Computed values

compound  symmetry  method  remark  formation energy [eV per atom]
Mg$_2$LaPd  Cmcm  r²SCAN  -  -0.54
Li$_6$AgPdGa$_4$Al$_6$  P$\bar{6}$2m  PET-MAD-S 1.6 (machine-learned potential)  -  -0.34
Ir$_3$Zn$_2$Ga  Cmmm  GGA-PBEsol  -  -0.27
PbGe2Br6  C2/m  DFT-LDA  doubtful: it includes the strain energy of another functional's geometry  -0.92